Q: What does PBE0-D3(BJ)/SMD//B3LYP-D4 with no outer waters give for the conversion of singlet octahedral [Cd(OH)(H$_2$O)$_5$]⁺ to singlet trigonal bipyramidal [Cd(OH)(H$_2$O)$_4$]⁺ in aqueous solution (balanced by liquid water) (remark: not checked against measurements)?
A: The standard Gibbs energy change at 25 °C is -2.7 kJ/mol.

Q: What does ωB97M-V/SMD//B3LYP-D4 with no outer waters give for the aqueous conversion of [TiO(C2O4)(OH)2]²⁻ (distorted square pyramidal, singlet, ligand bound by 2 carboxyl O) to [Ti(C2O4)(OH)4]²⁻ (octahedral, singlet, ligand bound by 2 carboxyl O) (balanced by liquid water; ligand, in any protonation state: oxalate) (remark: not checked against measurements)?
A: The standard Gibbs energy change at 25 °C is 12.1 kJ/mol.

Task: estimate the LC-ωPBE-D3(BJ)/SMD//B3LYP-D4 with no outer waters result for the aqueous conversion of [Fe(CN)(H2O)5]⁺ (octahedral, quintet, ligand bound by 1 C) to [Fe(CN)(H2O)4]⁺ (trigonal bipyramidal, quintet, ligand bound by 1 C) (balanced by liquid water; ligand, in any protonation state: cyanide) (remark: not checked against measurements).
Answer: standard Gibbs energy change at 25 °C 6.6 kJ/mol

Q: What does PBE0-D3(BJ)/SMD//B3LYP-D4 with no outer waters give for the aqueous conversion of [Y(OH)(H2O)7]²⁺ (dodecahedral, singlet) to [Y(OH)(H2O)6]²⁺ (pentagonal bipyramidal, singlet) (balanced by liquid water) (remark: not checked against measurements)?
A: The standard Gibbs energy change at 25 °C is 0.2 kJ/mol.

Task: estimate the LC-ωPBE-D3(BJ)/SMD//B3LYP-D4 with no outer waters result for the aqueous conversion of [MoF3(OH)2(H2O)]⁻ (distorted octahedral, triplet) to [MoF3(OH)2]⁻ (trigonal bipyramidal, triplet) (balanced by liquid water) (remark: not checked against measurements).
Answer: standard Gibbs energy change at 25 °C 1.9 kJ/mol

Task: estimate the LC-ωPBE-D3(BJ)/SMD//B3LYP-D4 with no outer waters result for the aqueous conversion of [Ca(C2H3O2)(H2O)6]⁺ (dodecahedral, singlet, ligand bound by 2 carboxyl O) to [Ca(C2H3O2)(H2O)7]⁺ (square antiprismatic, singlet, ligand bound by 1 carboxyl O) (balanced by liquid water; ligand, in any protonation state: acetate) (remark: not checked against measurements).
Answer: standard Gibbs energy change at 25 °C 9.9 kJ/mol

Task: estimate the ωB97M-V/SMD//B3LYP-D4 with no outer waters result for the aqueous conversion of [Cu(C6H5N3)(H2O)2]⁺ (distorted T-shaped, singlet, ligand bound by 1 ring N, protonated at ring N) to [Cu(C6H5N3)(H2O)3]⁺ (tetrahedral, singlet, ligand bound by 1 ring N, protonated at ring N) (balanced by liquid water; ligand, in any protonation state: benzotriazole) (remark: not checked against measurements).
Answer: standard Gibbs energy change at 25 °C 8.5 kJ/mol

Q: What does PBE0-D3(BJ)/SMD//B3LYP-D4 with no outer waters give for the aqueous conversion of [MnCl(OH)(H2O)4] (octahedral, sextet) to [MnCl(OH)(H2O)3] (trigonal bipyramidal, sextet) (balanced by liquid water) (remark: not checked against measurements; a structure keeps a stray imaginary mode)?
A: The standard Gibbs energy change at 25 °C is -17.3 kJ/mol.

Task: estimate the r2SCAN-D4/SMD//B3LYP-D4 with no outer waters result for the aqueous conversion of [Sn(OH)4(H2O)2] (distorted octahedral, singlet) to [Sn(OH)4] (tetrahedral, singlet) (balanced by liquid water) (remark: not checked against measurements).
Answer: standard Gibbs energy change at 25 °C 22.8 kJ/mol

Q: What does LC-ωPBE-D3(BJ)/SMD//B3LYP-D4 with no outer waters give for the aqueous conversion of [Pb(SO4)(H2O)3] (distorted seesaw, singlet, ligand bound by 1 sulfuryl O) to [Pb(SO4)(H2O)2] (trigonal pyramidal, singlet, ligand bound by 1 sulfuryl O) (balanced by liquid water; ligand, in any protonation state: sulfate) (remark: not checked against measurements)?
A: The standard Gibbs energy change at 25 °C is -7.1 kJ/mol.

Q: What does ωB97M-V/SMD//B3LYP-D4 with no outer waters give for the aqueous conversion of [WO2(C2O4)(OH)2]²⁻ (distorted octahedral, singlet, ligand bound by 2 carboxyl O) to [WO3(C2O4)]²⁻ (trigonal bipyramidal, singlet, ligand bound by 2 carboxyl O) (balanced by liquid water; ligand, in any protonation state: oxalate) (remark: not checked against measurements)?
A: The standard Gibbs energy change at 25 °C is 14.8 kJ/mol.

Task: estimate the LC-ωPBE-D3(BJ)/SMD//B3LYP-D4 with no outer waters result for the aqueous conversion of [RuOF4(H2O)] (octahedral, triplet) to [RuOF4(H2O)] (octahedral, singlet) (remark: not checked against measurements).
Answer: standard Gibbs energy change at 25 °C 1.5 kJ/mol